With HSE06, we obtain for monoclinic Ag$_3$NiPd$_3$O$_8$ (C2/m, no. 12) a maximum absolute local magnetic moment on Ni (atomic-sphere integration) of 1.70 Bohr magnetons and a maximum absolute local magnetic moment on Pd (atomic-sphere integration) of 0.33 Bohr magnetons.